Calculated properties

Compound, Space group, Theory, Result
La2GeMoO8, "I-4, no. 82", r²SCAN, n-type DOS effective mass 6.0 m_e; N_c at 300 K 3.7e+20 cm^-3; energy separation to the next conduction band 0.02 eV; hole effective mass m_h* 5.6 m_e; m_dh* 14 m_e; N_V (300 K) 1.3e+21 cm^-3
Ag3Bi3SnS8, "R-3m, no. 166", r²SCAN, n-type DOS effective mass 0.81 m_e; N_c at 300 K 1.8e+19 cm^-3; energy separation to the next conduction band 0.28 eV; hole effective mass m_h* 0.37 m_e; m_dh* 1.2 m_e; N_V (300 K) 3.1e+19 cm^-3
RbSmCdSe3, Cmcm, r²SCAN+rVV10, n-type DOS effective mass 0.33 m_e; N_c at 300 K 4.7e+18 cm^-3; energy separation to the next conduction band 0.26 eV; hole effective mass m_h* 0.98 m_e; m_dh* 1.4 m_e; N_V (300 K) 4e+19 cm^-3
KLiMgS2, "C2/m, no. 12", r²SCAN, n-type DOS effective mass 0.40 m_e; N_c at 300 K 6.2e+18 cm^-3; energy separation to the next conduction band 1.52 eV; hole effective mass m_h* 3.2 m_e; m_dh* 5.5 m_e; N_V (300 K) 3.2e+20 cm^-3
C6H8NO3P, P21, r²SCAN+rVV10, n-type DOS effective mass 2.7 m_e; N_c at 300 K 1.1e+20 cm^-3; energy separation to the next conduction band 0.30 eV; hole effective mass m_h* 3.8 m_e; m_dh* 6.2 m_e; N_V (300 K) 3.9e+20 cm^-3
AgCrF7, "Pnma, no. 62", r²SCAN, n-type DOS effective mass 18 m_e; N_c at 300 K 2e+21 cm^-3; energy separation to the next conduction band of the same spin 0.00 eV; hole effective mass m_h* 9.7 m_e; m_dh* 18 m_e; N_V (300 K) 1.8e+21 cm^-3
ErTm5N6, "C2/m, no. 12", r²SCAN, n-type DOS effective mass 0.59 m_e; N_c at 300 K 1.1e+19 cm^-3; energy separation to the next conduction band 1.62 eV; hole effective mass m_h* 0.47 m_e; m_dh* 1.2 m_e; N_V (300 K) 3.1e+19 cm^-3
PdHfF6, "R-3, no. 148", r²SCAN, n-type DOS effective mass 29 m_e; N_c at 300 K 3.8e+21 cm^-3; energy separation to the next conduction band of the same spin 0.00 eV; hole effective mass m_h* 15 m_e; m_dh* 15 m_e; N_V (300 K) 1.4e+21 cm^-3
CaPbMnCl6, P-31c, r²SCAN+U+rVV10, n-type DOS effective mass 1.5 m_e; N_c at 300 K 4.6e+19 cm^-3; energy separation to the next conduction band of the same spin 0.15 eV; hole effective mass m_h* 3.0 m_e; m_dh* 3.8 m_e; N_V (300 K) 1.9e+20 cm^-3
CaV2O6, C222, r²SCAN, n-type DOS effective mass 4.0 m_e; N_c at 300 K 2e+20 cm^-3; energy separation to the next conduction band 0.05 eV; hole effective mass m_h* 4.4 m_e; m_dh* 7.6 m_e; N_V (300 K) 5.3e+20 cm^-3
Lu2O2S, P-3m1, r²SCAN, n-type DOS effective mass 1.2 m_e; N_c at 300 K 3.1e+19 cm^-3; energy separation to the next conduction band 1.48 eV; hole effective mass m_h* 0.98 m_e; m_dh* 2.9 m_e; N_V (300 K) 1.3e+20 cm^-3
C4H9O3ReS, "P212121, no. 19", r²SCAN+rVV10, n-type DOS effective mass 12 m_e; N_c at 300 K 1.1e+21 cm^-3; energy separation to the next conduction band 0.00 eV; hole effective mass m_h* 5.8 m_e; m_dh* 8.5 m_e; N_V (300 K) 6.2e+20 cm^-3
Na2HgI4, "Fd-3m, no. 227", r²SCAN+rVV10, n-type DOS effective mass 0.24 m_e; N_c at 300 K 2.9e+18 cm^-3; energy separation to the next conduction band 0.14 eV; hole effective mass m_h* 1.5 m_e; m_dh* 4.4 m_e; N_V (300 K) 2.3e+20 cm^-3
CdSnAsP, "Cc, no. 9", r²SCAN+rVV10, n-type DOS effective mass 0.042 m_e; N_c at 300 K 2.2e+17 cm^-3; energy separation to the next conduction band 1.11 eV; hole effective mass m_h* 0.32 m_e; m_dh* 0.39 m_e; N_V (300 K) 6.2e+18 cm^-3
C13H14N2O6S, P-1, r²SCAN+rVV10, n-type DOS effective mass 6.6 m_e; N_c at 300 K 4.3e+20 cm^-3; energy separation to the next conduction band 0.06 eV; hole effective mass m_h* 13 m_e; m_dh* 8.1 m_e; N_V (300 K) 5.8e+20 cm^-3
C12H10CdCl2N6S2, "P2/c, no. 13", r²SCAN+rVV10, n-type DOS effective mass 3.1 m_e; N_c at 300 K 1.4e+20 cm^-3; energy separation to the next conduction band 0.03 eV; hole effective mass m_h* 6.7 m_e; m_dh* 8.1 m_e; N_V (300 K) 5.8e+20 cm^-3
Na3Ca2USe6, "C2/m, no. 12", r²SCAN+rVV10, n-type DOS effective mass 7.2 m_e; N_c at 300 K 4.9e+20 cm^-3; energy separation to the next conduction band of the same spin 0.00 eV; m_dh* 23 m_e; N_V (300 K) 2.7e+21 cm^-3; VB1–VB2 splitting in the spin channel of the VBM 0.21 eV
K3SmTb2O6, "C2/m, no. 12", r²SCAN, n-type DOS effective mass 1.5 m_e; N_c at 300 K 4.5e+19 cm^-3; energy separation to the next conduction band 0.72 eV; hole effective mass m_h* 2.3 m_e; m_dh* 4.4 m_e; N_V (300 K) 2.3e+20 cm^-3
Sc2InPuO8, "Cmmm, no. 65", r²SCAN, n-type DOS effective mass 10 m_e; N_c at 300 K 8.4e+20 cm^-3; energy separation to the next conduction band of the same spin 0.05 eV; hole effective mass m_h* 2.6 m_e; m_dh* 3.5 m_e; N_V (300 K) 1.6e+20 cm^-3
Fr2NaVF6, "C2/m, no. 12", r²SCAN+U, n-type DOS effective mass 19 m_e; N_c at 300 K 2.1e+21 cm^-3; energy separation to the next conduction band of the same spin 0.14 eV; absolute energy difference between the majority- and minority-spin conduction band edges 1.25 eV; m_dh* 20 m_e; N_V (300 K) 2.2e+21 cm^-3
Li3Tl3PdO8, "R-3m, no. 166", r²SCAN, n-type DOS effective mass 0.45 m_e; N_c at 300 K 7.7e+18 cm^-3; energy separation to the next conduction band 1.35 eV; hole effective mass m_h* 2.4 m_e; m_dh* 3.4 m_e; N_V (300 K) 1.6e+20 cm^-3
SrCu(CO3)2, "P-1, no. 2", r²SCAN, n-type DOS effective mass 17 m_e; N_c at 300 K 1.7e+21 cm^-3; energy separation to the next conduction band of the same spin 3.52 eV; absolute energy difference between the majority- and minority-spin conduction band edges 3.36 eV; hole effective mass m_h* 3.5 m_e; m_dh* 3.9 m_e
post-spinel trimanganese tetroxide, -, r²SCAN+U, n-type DOS effective mass 4.4 m_e; N_c at 300 K 2.3e+20 cm^-3; energy separation to the next conduction band of the same spin 0.00 eV; hole effective mass m_h* 5.6 m_e; m_dh* 12 m_e; N_V (300 K) 1e+21 cm^-3
TlIn5Br6, "C2/m, no. 12", r²SCAN+rVV10, n-type DOS effective mass 0.70 m_e; N_c at 300 K 1.5e+19 cm^-3; energy separation to the next conduction band 0.97 eV; hole effective mass m_h* 0.32 m_e; m_dh* 0.68 m_e; N_V (300 K) 1.4e+19 cm^-3